| formula | symmetry | system | functional | remark | result |
|---|---|---|---|---|---|
| Al2GaN3 | P-3m1, No. 164 | - | DFT (PBE) | - | volume 9 Å³/atom |
| NbZr4N5 | Immm, No. 71 | - | PET-OMat-S (machine-learned potential) | - | formation energy -1.6 eV/atom |
| Ba2TiSnO6 | P4/mmm | - | DFT (PBE) | - | calculated smallest direct gap 2.061 eV |
| Ge2Ga2O5 | P-3m1, No. 164 | - | DFT-LDA | - | hole mass (harmonic mean over directions) 1.025 m_e |
| CuPt2Co6Fe5 | P4mm, No. 99 | - | PET-OMat-S (machine-learned potential) | without LO-TO splitting | highest zone-center phonon frequency 277 cm-1 |
| Ta2O5 | Cm, No. 8 | +3% shear, axes [100] and [010] | DFT-LDA | doubtful: the differences between the cells may be largely numerical noise or rounding | mean electron effective mass 2.26 m_e |
| ordered Cd0.5Hg0.5S0.5Se0.5 | P3m1, No. 156 | - | DFT (PBEsol) | without LO-TO splitting | highest zone-center phonon frequency 256 cm-1 |
| Al2Co3Rh3 | P-6m2, No. 187 | - | SevenNet-l3i5 (machine-learned potential) | - | formation energy -0.3 eV/atom |
| Mn2Rh2SbIn3 | Pm | - | RPBE | - | calculated band gap 0.0 eV |
| ordered Cd0.5Hg0.5Te | P-4m2, No. 115 | (100) plane strained biaxially by -1% | Stillinger-Weber (force field) | - | lowest optical phonon at the zone centre (negative if imaginary) 63.34 cm⁻¹ |
| ordered Mg0.5Zn0.5S | P3m1, No. 156 | - | revPBE | - | formation energy -1.1 eV/atom |
| NaInTe2 | I4/mcm | - | PBEsol+D3(BJ) | - | mean electron effective mass 0.24 m_e |